Computed values

Calculations on the Ta_{Hf}–Sc_{Hf} complex in HfZrO4 (space group Pc) (polar orthorhombic phase, Hf and Zr in alternate (001) planes, charge +1, spin 1/2, about C1 symmetry, nucleus: Ta with 7 O at 1.92 to 2.24 Å, part of the defect, 4.35 Å from the atom with the most spin) with hybrid DFT (HSE06) (remark: transition-metal guests' couplings missed their lab check; the PAW potential made test molecules' isotropic parts too large; the isotropic part lacks core polarization; in a test radical the isotropic part was over 25% off the all-electron value) yield a principal ¹⁸¹Ta hyperfine value (smallest in size) of 0.48 MHz, a principal ¹⁸¹Ta hyperfine value (middle in size) of 0.66 MHz and a principal ¹⁸¹Ta hyperfine value (largest in size) of 2.65 MHz.